r2SCAN+rVV10 run on orthorhombic Ba₂ScAlTe₄Se in Cmc2₁, #36 finished: density = 5.13 g/cm³, cohesive energy = 4.36 eV/atom
PBE run on monoclinic Sr₇Se₂Cl₁₀ in C2/m, #12 finished: density = 3.01 g/cm³, energy above competing phases = 28 meV/atom, cohesive energy = 4.04 eV/atom